DFT results

Compound & Space group & Theory & Computed band gap [eV] \\
\hline
titanium fluoride TiF3 & Pm, monoclinic & r²SCAN+U & 1.86 \\
LiCaLaF6 & P3 & HSE & 9.92 \\